Simulation summary

1. Ag2BaSiSe2Te2 in Fmm2, #42, uniaxial [001] strain of +2%: hybrid DFT (HSE06) calculated E_g (direct) 1.536 eV, total energy per atom referenced to zero strain 0.738 meV/atom, uniaxial stress (tension positive) 0.409 GPa
2. TiPd2 intermetallic in I4/mmm, #139, under 20 GPa: AM05 atomic volume 14 Å3/atom
3. manganese nitride MnN in I4/mmm, #139, -1% equibiaxial strain in (100): hybrid DFT (HSE06) net spin moment 0.0 μ_B/atom
4. indium telluride InTe2 in Cmcm, #63: rVV10 unit-cell parameter a 4.437 angstrom, lattice parameter b 13.73 angstrom, unit-cell edge length c 6.314 angstrom, crystal density 6.387 g/cm³, nearest-neighbor distance averaged over all atoms 3.052 angstrom, minimum nearest-neighbour distance for In 3.035 angstrom
5. UAs in Pm-3m: r2SCAN-L density of states within about 0.2 eV of the Fermi energy 0.652 states/eV per atom, average electron speed at the Fermi level 1.624 10⁵ m/s, spin polarization near E_F 90.10 %, largest local spin magnetic moment μ_spin 2.826 Bohr magnetons; vs measured: UAs (Fm-3m): ordered moment = 1.89 μB (for U)
6. LaYbH2O4 in Pm, -1.6% biaxial strain in the (100) plane: PET-OMat-S (machine-learned potential) atomic volume 12 Å3/atom
7. Zn2Sb2O7 in C2/m, #12, uniaxial [001] strain of -1.2%: r2SCAN50 calculated band-gap energy 6.9 eV
8. FeS2I in C2/m, +3% biaxial strain in the (001) plane: DFT (PBEsol) atomic volume 20 Å3/atom
9. LiCsTeBr4Cl2 in C2, #5: hybrid DFT (HSE06) calculated band-gap energy 3.4 eV
10. Ir3Ge4 in R-3m: MACE-MPA-0 (machine-learned potential) atomic volume 17 Å3/atom
11. Ga2HgS2Se2 in P1, #1: DFT (PBEsol) effective mass of electrons 0.14 m_0
12. cesium technetium fluoride CsTcF6 in R-3m, #166: DFT (PBEsol) atomic volume 19 Å3/atom
13. AuAgO2 in R-3m: mBEEF atomic volume 15 Å3/atom
14. tin mercury zinc sulfide SnHgZn2S4 in I-42m, #121: hybrid DFT (HSE06) (remark: doubtful: two programs disagree under PBEsol) effective mass of electrons 0.83 m_0
15. Sc3Ni intermetallic in Cmcm, #63, -3% equibiaxial strain in (001): MACE-MPA-0 (machine-learned potential) atomic volume 20 Å3/atom
16. gold copper antimonide Au2CuSb in P4/mmm, #123, using the Au2CuBi cell parameters: hybrid DFT (HSE06) calculated band-gap energy 0.0 eV
17. YKCl2Br2 in R3m, #160: DFT (PBEsol) calculated E_g (direct) 4.076 eV
18. Ti4CoNiAl5 intermetallic in Pm, #6, -2% equibiaxial strain in (010): DFT (PBEsol) atomic volume 15 Å3/atom
19. C2N2Te4 in P2_1/c, #14: PET-MAD-S 1.6+D3(BJ) (machine-learned potential) formation energy 0.4 eV per atom
20. Pt3PdNi4 in P4mm: EAM (force field) bulk modulus B 201 GPa
21. SnTlSbBr6 in P312, #149, -1.2% equibiaxial strain in (0001): DFT (r2SCAN) total energy per atom referenced to zero strain 0.841 meV/atom, mean in-plane stress σ_∥ (positive = tensile) -0.278 GPa
22. zirconium vanadium sulfide ZrV2S in Cmcm, #63: hybrid DFT (HSE06) bulk modulus B 186 GPa
23. copper cobalt sulfide Cu2CoS3 in Pmmn, #59, uniaxial [001] strain of -0.5%: DFT (r2SCAN) density of states within about 0.4 eV of the Fermi energy 0.580 states/eV per atom
24. CaMgCo4 in F-43m: PBEsol+DMFT calculated band-gap energy 0.0 eV